Computed values

Q: What does r2SCAN give for Ag1 Ga3 Sr2 [Fmmm]?
A: The CIE 1976 lightness is 81, the CIELAB a* (+ red, − green) is 2, the b* is 30 and the CIELAB chroma C* is 30.

Task: estimate the r2SCAN shifted to the HSE06 gap result for In2 O49 P12 Si2 Ti6 [R-3].
Answer: refractive index n (λ → ∞) 1.74, high-frequency dielectric constant ε$_∞$ 3.03, n(589 nm) 1.78, long-wavelength refractive-index anisotropy 0.011, refractive-index anisotropy at 589 nm 0.015 and Abbe's number 28

Q: What does r2SCAN give for Ga2 Hf1 Pd1 [Pnma]?
A: The density of states at the Fermi level with spin-orbit coupling is 0.16 per eV per atom.

Task: estimate the r2SCAN+U result for SrPu(PO4)2 [C2/m].
Answer: number of 6d electrons per plutonium atom in filled states 1.3, centroid of the occupied Pu 6d PDOS (E$_{VBM}$ = 0) -4.09 eV, number of 5f electrons per plutonium atom in filled states 4.7, centroid of the occupied Pu 5f PDOS (E$_{VBM}$ = 0) -1.49 eV, number of 3p electrons per phosphorus atom in filled states 1.0 and centroid of the occupied P 3p PDOS (E$_{VBM}$ = 0) -4.95 eV

Task: estimate the r2SCAN+rVV10 result for Au1 Np2 Sb4 [P-4m2].
Answer: antimony 5s band centre (filled states only, Fermi level at zero) -9.13 eV, number of 5p electrons per antimony atom in filled states 3.3 and antimony 5p band centre (filled states only, Fermi level at zero) -2.56 eV

Q: What does r2SCAN give for Cu5 La4 Sb8 [P4mm]?
A: The E$_f$ is -0.8 eV per atom.

Q: What does r2SCAN+rVV10 shifted to the HSE06 gap give for Ca1 I1 La1 O2 [P2$_1$/m]?
A: The refractive index at 589 nm nearly normal to the bc plane is 1.97, the n$_b$(589 nm) is 2.00 and the refractive index at 589 nm at 6° to the c axis is 2.04.

Task: estimate the r2SCAN+U result for Cl8 Mn3 Na2 [R-3m].
Answer: separation of the two highest valence bands in the VBM spin channel 0.00 eV